Computed values

When orthorhombic Ca2Ru2Zn (space group Immm) is calculated with r²SCAN, the ⟨V_Bader⟩(Ca) is 14.4 Å³, the ⟨V_Bader⟩(Ru) is 27.2 Å³ and the ⟨V_Bader⟩(Zn) is 19.8 Å³. When CaSc5Zn6 (space group Immm) is calculated with r²SCAN, the ⟨V_Bader⟩(Ca) is 13.6 Å³, the ⟨V_Bader⟩(Sc) is 12.7 Å³ and the ⟨V_Bader⟩(Zn) is 25.6 Å³.